We ran PBEsol on Sc4In4Te7Se in R3m and found that its energy of mixing from ScInTe2 and ScInSe2 in the R3m structure is 2.918 meV/atom.